First-principles data

- tetragonal Cu4 Ni1 Pt5 [P4/mmm], (110)-oriented surface, 7.7 Å thin film: DFT (PBEsol) work function φ 5.35 eV
- orthorhombic Co1 Ni1 Pt2 [Pmm2], (110)-oriented surface, 8.6 Å thin film: HSE06 hybrid DFT work function φ 4.88 eV
- YPdGa [Pnma], (001) surface, 15.0 Å film: SOGGA work function φ 3.14 eV
- Nb2 Se1, Sb_{Nb} center (13-fold site) in a sheet, substituted fraction x = 1/16: r2SCAN meta-GGA (remark: doubtful) work function φ 4.06 eV
- La1 Ru1 Sn1, film, in (001) orientation,, around 10 Å in thickness, indices relative to the ordered structure's axes, outermost La exchanged for Y: HSE06 hybrid DFT work function φ 3.28 eV
- AuCu5 [Cmmm], (100) surface, 5.5 Å film: r2SCAN meta-GGA work function φ 4.68 eV
- trigonal Au2 C1 N1 V4 [P-3m1], (10-10)-oriented surface, 7.6 Å thin film: r2SCAN meta-GGA work function φ 3.58 eV
- tetragonal Ag1 Mg1 Sc4 [P4/mmm], (101)-oriented surface, 12.6 Å thin film: r2SCAN-L work function φ 3.17 eV
- hexagonal Mn1 Sn2 Y6 [P-62m], (10-10)-oriented surface, 14.0 Å thin film: DFT (PBEsol) work function φ 3.19 eV
- Ag6 Ca1 Sr2, film, in (10-10) orientation,, thickness ≈ 7 Å, indexed as {11-20} in the underlying hexagonal cell: DFT-LDA (remark: doubtful: the k-mesh, or the interpolation on it, may be too coarse) work function φ 3.67 eV
- triclinic Mo9 Ta2 [P-1], (001)-oriented surface, 13.6 Å thin film: r2SCAN meta-GGA work function φ 3.75 eV
- orthorhombic ordered PtGe0.5Sn0.5 [Pmmn], (100)-oriented surface, 7.9 Å thin film: DFT (PBEsol) work function φ 4.69 eV
- cubic Au1 Sn1 [Pm-3m], (110)-oriented surface, 9.9 Å thin film: r2SCAN meta-GGA work function φ 4.35 eV
- La3Pd3Ge, (010) film, about 9 Å thick (on the ordered crystal's own axes), with Lu for the outermost La: MS-B86bl work function φ 3.31 eV
- tetragonal ordered Mg0.5Zn0.5Sc [P4/mmm], (110)-oriented surface, 9.4 Å thin film: HISS work function φ 3.71 eV
- orthorhombic Ca1 Ga2 Ni1 [Cmcm], (110)-oriented surface, 11.2 Å thin film: r2SCAN meta-GGA work function φ 4.52 eV
- C1 Ta2, film, in (11-20) orientation,, t ≈ 8 Å, outermost Ta atoms replaced with Nb: DFT (PBEsol) work function φ 3.46 eV
- rhombohedral Au3 In1 Sc4 [R-3m], (11-20)-oriented surface, 9.6 Å thin film: DFT (PBEsol) work function φ 3.79 eV
- orthorhombic Co1 Ga2 [Cmcm], (001)-oriented surface, 6.9 Å thin film: r2SCAN+rVV10 work function φ 4.56 eV
- Nb4V2Mo3 [P-3m1], (10-10) surface, 11.6 Å film: DFT (PBEsol) work function φ 3.94 eV
- orthorhombic Ga1 Ti3 [Pmmn], (001)-oriented surface, 10.2 Å thin film: HISS work function φ 4.15 eV
- cubic Al1 Y3 [Pm-3m], (311)-oriented surface, 8.5 Å thin film: HSE06 hybrid DFT work function φ 3.14 eV
- tetragonal Ni4 Zn1 [I4/m], (110)-oriented surface, 11.8 Å thin film: optPBE-vdW work function φ 4.72 eV
- Au4Cu2Zn3 [C2/m], (010) surface, 5.7 Å film: HISS work function φ 4.51 eV
- monoclinic Ca5 La1 N4 [C2/m], (010)-oriented surface, 7.2 Å thin film: r2SCAN+SOC work function φ 2.27 eV
- trigonal Ru1 Zn2 Zr3 [P-3m1], (10-10)-oriented surface, 15.9 Å thin film: DFT-LDA work function φ 3.91 eV
- tetragonal In1 Sn1 [I41/amd], (110)-oriented surface, 3.4 Å thin film: DFT-LDA work function φ 4.23 eV
- trigonal Pd2 Te3 [P-3m1], (10-10)-oriented surface, 7.1 Å thin film: HSE06 hybrid DFT work function φ 4.80 eV
- hexagonal Cu1 Ge1 Ti1 [P63mc], (11-20)-oriented surface, 6.1 Å thin film: WC work function φ 4.36 eV
- Au3Ge2 [P-1], (010) surface, 5.3 Å film: r2SCAN meta-GGA work function φ 4.62 eV
- Si2 Ti2 W1, film, in (101) orientation,, ≈11-Å-thick layer, indices in the ordered crystal's lattice basis: SOGGA work function φ 3.99 eV
- rhombohedral Ir6 Nb7 [R-3m], (10-11)-oriented surface, 8.9 Å thin film: DFT-LDA work function φ 4.33 eV